crystal & symmetry & theory & DD-r2SCANH minimum direct gap minus fundamental gap [eV] \\
\hline
Li$_2$NbSbO$_6$ & #5 & DD-r²SCANH with spin-orbit coupling & 0.09 \\
GaRhO3 & P63/mmc & DD-r²SCANH with spin-orbit coupling & 0.14 \\
chalcopyrite copper aluminium disulphide & #122 & DD-r²SCANH with spin-orbit coupling & 0.00 \\
La$_2$ZnSnO$_6$ & #148 & DD-r²SCANH with spin-orbit coupling & 0.00 \\